DFT results

With r2SCAN, we obtain for a (0001)-oriented CuLi2Sb surface (P63/mmc) a surface energy per unit area of 0.35 J/m². With r2SCAN+rVV10, we obtain for CdTe2 (Pbca) (temperature: 300) a c-axis lattice thermal conductivity at room temperature from the Boltzmann transport equation with r2SCAN of 0.47 W/(m K).